Q: What does DFT-r2SCAN give for Ta self-diffusion along the Σ3 (111)[1-10] symmetric tilt grain boundary in bcc Ta (remark: this method missed its lab check; may depend on the cell's width)?
A: The formation energy of the Ta self-interstitial atom (SIA) is 1.14 eV.

Task: estimate the r2SCAN+rVV10 result for (In, Nb) co-doped BaTiO₃ perovskite (1 In and 1 Nb on Ti sites per 8 f.u.) (lowest arrangement found, stress-free, space group Cm) (remark: not checked against measurements).
Answer: calculated Eg 2.46 eV

Q: What does DFT-r2SCAN give for B on Ge's site next to P on Ge's site in diamond-cubic Ge (space group Fd-3m) (at the measured lattice, charge 0, C3v symmetry, local vibrational mode: the 4th highest of 4)?
A: The change in harmonic wavenumber when the defect's boron-11 atom is replaced by boron-10 is 0.6 1/cm.

Task: estimate the DFT-r2SCAN result for a complex of a C atom occupying an O lattice site and the H interstitial (C_O–Hᵢ) in o-HfO₂ (space group Pca2₁) (charge +1, at a 3-fold site of O, C1 symmetry, atom: the defect's H, with 1 C and 1 Hf as neighbours).
Answer: on-site force constant along the stiffest axis (all other atoms fixed) 32.2 eV/Å², self-force constant along the middle principal axis with the rest of the lattice frozen 5.22 eV/Å², smallest eigenvalue of the on-site force-constant matrix with all other atoms held fixed 2.63 eV/Å² and harmonic ZPE(H) − ZPE(D) 88 meV

Q: What does DFT-r2SCAN give for vacancy-mediated Ru diffusion in cubic Ag (space group Fm-3m) (on Ag's site, paired with a vacancy of Ag)?
A: The QTAIM charge of Ru in the ground-state configuration is 0.06 e, the magnetic moment of the ruthenium atom in the minimum-energy configuration is 1.64 μB, the defect relaxation volume in the ground state is -8.4 Å3 and the shortest Ru-Ag distance in the lowest-energy state is 2.87 Å.

Q: What does rev-vdW-DF2 give for the reaction Mo((CH3)3CN)2(N(CH3)2)2* → Mo((CH3)3CN)(N(CH3)2)2* + (CH3)3CN* on Mo/Si-terminated tetragonal MoSi2(110)?
A: The r(Mo···N) of the scissile bond in the transition structure is 2.98 Å, the ν‡ (magnitude of the imaginary frequency, fixed slab) is 61 1/cm, the net adsorbate charge at the transition state from Bader analysis is -1.16 e and the ZPE(TS) − ZPE(reactant state) is -0.02 eV.

Q: What does HSE06 (relaxed in HSE06) give for interstitial hydrogen in amorphous indium gallium magnesium oxide (In:Ga:Mg = 1:1:1) (remark: a learned potential made the glass; not checked against measurements; only 9 of 18 sites gave a value; a larger cell would probably lower r2SCAN's barrier at some sites)?
A: The SD over sites of the lowest one-hop barrier from H on a metal to a hydroxyl, charge state -1 is 0.56 eV.

Q: What does LAK on r2SCAN geometries give for an O atom (bonded to 4 In at 2.14 to 2.28 Å) in amorphous multicomponent oxide with In, Ga and Zn cations in a mole ratio of 4:1:1 (defect-free, quenched sample 7) (remark: such values missed their lab check; a learned potential made the glass)?
A: The NQCC C_Q for ¹⁷O is -2.15 MHz.

Q: What does rev-vdW-DF2 give for EtOH adsorbed on Pt(111), with a quarter layer of O in fcc hollows (2×2) (coverage 0.94 per nm², intact)?
A: The d_min(O_ads-Pt_surf) is 2.33 Å.

Q: What does optB88-vdW//rev-vdW-DF2 give for the reaction AlCl3* → AlCl2* + Cl* on Al/Sc-terminated Al3Sc(111) precovered with 2.5 (MeCp) per nm² (2.03 nm² cell) (remark: the same calculation in rev-vdW-DF2 missed its lab check on clean surfaces' barriers; the saddle has no imaginary mode on a rigid slab; the surface itself rearranges; the layer rearranges into a higher form than its reference, and a lower one may exist; may include a further rebuilding of the surface; the clean surface's cell may differ in width)?
A: The transition-state energy relative to that on the clean surface, both referenced to the gas phase is 0.33 eV.

Q: What does r2SCAN+rVV10 give for a wurtzite Al₀.₆₇Sc₀.₃₃N(0001) capacitor with short-circuited Mo(110) electrodes (8 cation planes thick, ordered alloy with zigzag chains of the rarer cation, at -1% biaxial strain, bcc Mo strained to fit the film, abrupt single-domain model, at the interface that the polarization points away from) (remark: not checked against measurements; the electrode is strained by up to 5.3%)?
A: The interface distance d from the film's terminal cations to the electrode's first atomic layer is 2.59 Å, the buckling of the first electrode layer is 0.32 Å, the areal Bader charge density of the nearer half of the electrode is 3.41 e/nm², the average Bader charge of the film's outermost N atoms is -2.02 e and the maximum vertical offset Δz of the film's N from its outermost cations (positive toward the electrode) is 0.90 Å.

Task: estimate the DFT-HSE06 result for a vacancy on the Te sublattice (V_Te) in zincblende TeZn (net spin 0 μB at charge +2 and 1 μB at charge +1) (remark: one charge is never the lowest (negative U)).
Answer: mass-weighted structural difference ΔQ = (Σ mi ΔR_i²)^½ between charge states +2 and +1 9.20 amu^½ Å and largest shift in atomic position between the relaxed +2 and +1 charge states 0.98 Å

Q: What does LAK ΔSCF on r2SCAN geometries give for a Ti atom (bonded to 5 N at 1.96 to 2.16 Å and 1 O at 2.16 Å; bonded to the added O; 2.2 Å into the electrode from the electrode's other outer plane) at O on N's site (4.3 Å into the electrode from the electrode's outer plane) in a stack of O-enriched TiN(001)/monoclinic ZrO₂(010)/TiN(001) heterostructure (O excess of 5.5 nm⁻²) (remark: atoms' shifts narrowly missed their lab check; one small model of the interface)?
A: The ΔBE (Ti 2p, same atom, with defect minus without) is 0.11 eV.

Q: What does B3LYP-D4/C-PCM give for the first intermediate in the aqueous cleavage of the Ge-Ge bond of Ge(OH)F2-GeH3 (a cluster model of germanium) by OH⁻ (3 further explicit waters, etchant at 1 mol/L, associative path; at this point: adduct)?
A: The Ge–Ge distance to the leaving group is 2.433 Å.

Task: estimate the r2SCAN+rVV10 result for a T-phase (P42/nmc) HfO₂ (101) film with 6 layers of metal ions and vacuum on both sides (indexed on a 3.6 × 3.6 × 5.2 Å cell, with 2 H2O taken up on each face, doped with 1 Ti for Hf per 45 Å² cell, dopants in the outermost cation layer at the face with the lower vacuum level before doping) (remark: this method missed its lab check; includes the doped film's leaving its phase).
Answer: Ti seg. energy vs. mid-film position (favorable when negative) -0.534 eV per Ti

Task: estimate the HISS result for interstitial O in amorphous In-Ga-Zn oxide (In:Ga:Zn = 2:1:2) (at a site where it rests at charge 0 as a peroxide ion, with O bonded to Zn at 1.95 Å, In at 2.14 Å, and O bonded to In at 2.17 Å, In at 2.34 Å, Fermi level at the conduction band minimum, against ½O2) (remark: a learned potential made the glass; not checked against measurements, and a related check on crystals missed; a single hole may be bound too weakly; one site in one model).
Answer: energy required to form the defect in charge state -1 0.17 eV

Task: estimate the DFT (LDA) result for terbium-doped HfO₂, antipolar orthorhombic phase (Pbca), 12.5% of cation sites doped, 3.12% of oxygen sites vacant as compensation (stress-free, one quasi-random Hf28Tb4O62 cell) (remark: not checked against measurements).
Answer: shortest edge length of the pseudo-cubic unit cell 5.003 Å, intermediate pseudo-cubic cell parameter 5.067 Å and longest pseudocubic lattice parameter 5.200 Å

Task: estimate the DFT-HSE06 result for interstitial gallium near the interface between amorphous SiO₂ and amorphous InGaZnO₄ in model 2 (2.3 Å into the amorphous SiO2 from interface 2, bonded to 4 O at charge +3, bonded to 1 O at charge +1) (remark: one site in one model; its depth differs with its charge).
Answer: net magnetic moment (spin only) in charge state +2 1 μB, shortest bond length of the Ga atom, to O, charge state +2 1.961 Å, IAO charge of the Ga atom, charge state +2 0.80 e and highest Hirshfeld atomic spin density, on Ga, q = +2 0.55 μB

Task: estimate the r2SCAN on HSE06 geometries result for a complex of an Ag atom occupying a Zn lattice site and a S atom occupying an O lattice site (Ag_Zn–S_O) in zincite (OZn) (charge 0, spin 1/2, about C3v symmetry).
Answer: total net spin on silver atoms 0.32 electrons, total net spin on oxygen atoms 0.34 electrons, total net spin on sulfur atoms 0.30 electrons and total net spin on zinc atoms 0.04 electrons

Task: estimate the DFT-r2SCAN result for an O atom (bonded to 1 In and 3 Zn; 3.54 Å from the defect) at interstitial H (charge +1; as a hydroxyl; nearest metals Ga at 2.3 Å, Zn at 2.3 Å, Zn at 2.7 Å, Ga at 2.8 Å and In at 3.0 Å) in low-density amorphous InGaZnO₄ (5.53 g/cm³) (remark: such values missed their lab check; a learned potential made the glass).
Answer: NQCC C_Q for ¹⁷O -1.52 MHz and asymmetry ηQ of the quadrupole coupling tensor 0.39

Task: estimate the HSE06 on r2SCAN geometries result for an O atom (bonded to 2 In and 1 Ga; 3.21 Å from the defect) at an O vacancy holding one H (charge -1; as H on metal; the missing O was bonded to 2 In and 1 Ga; nearest metals In at 1.8 Å, In at 1.8 Å, Ga at 2.1 Å, In at 3.1 Å and Ga at 3.2 Å) in amorphous multicomponent oxide with In, Ga and Zn cations in a mole ratio of 4:2:3 (remark: such values missed their lab check; a learned potential made the glass; it may ionize in a larger cell; metals trap two of the electrons, and in HSE06 such forms are almost never as stable as charge +1).
Answer: NQCC C_Q for ¹⁷O 1.96 MHz

Q: What does ωB97M-V/SMD//B3LYP-D4 give for the first intermediate in the aqueous cleavage of the Si-O bond of Si(OSiH3)(OH)F-OSiH3 (a cluster model of SiO2) by HF with H3PO4 (3 further explicit waters, etchant at 1 mol/L, its parts already together, associative path; at this point: adduct) (remark: a structure keeps a stray imaginary mode)?
A: The Wiberg bond order between the central Si and the leaving O is 0.69, the q_IAO(central Si) is 1.95 e and the IAO charge q(O) of the leaving atom is -1.02 e.

Q: What does ωB97M-V/SMD//B3LYP-D4 give for hydrolysis of the Zr–O bond in the ZrO₂ cluster model Zr(OH)₃-OZr(OH)₃ by H2O in aqueous solution (no further explicit waters, etchant at 1 mol/L, hydrolysis) (remark: this method missed its lab check; the change with temperature is unreliable; the metal has fewer neighbors than in many solids, so may react far more easily than its film; the metal may hold too few waters; ωB97M-V's barriers on metals are below measured ones; forms with a further bridge, which can be much lower, were left out)?
A: The Gibbs free energy of activation ΔG‡ at 80 °C for the greatest climb from the reactants or any previously reached minimum is 55.7 kJ mol⁻¹, the log10(k_Eyring/s⁻¹) per bond at 80 °C in pure water is 4.6, the Gibbs free energy of activation ΔG‡ at 160 °C for the greatest climb from the reactants or any previously reached minimum is 57.8 kJ mol⁻¹ and the log10(k_Eyring/s⁻¹) per bond at 160 °C in pure water is 6.0.

Q: What does DFT-r2SCAN give for an O atom (bonded to 2 In and 2 Zn; 3.05 Å from the defect) at an O vacancy holding two H (charge 0; as two H on metals; the missing O was bonded to 1 Ga and 3 Zn; nearest metals Zn at 1.9 Å, Zn at 2.0 Å, Zn at 2.5 Å, Ga at 3.2 Å and Zn at 3.3 Å) in amorphous multicomponent oxide with In, Ga and Zn cations in a mole ratio of 2:1:3 (remark: not checked against measurements; a learned potential made the glass; with the core hole its sign may differ)?
A: The initial-state oxygen 1s core-electron binding energy minus its mean value in the film without defects is -0.30 eV and the initial-state O 1s core-level binding energy shift relative to the same atom in the defect-free structure is -0.05 eV.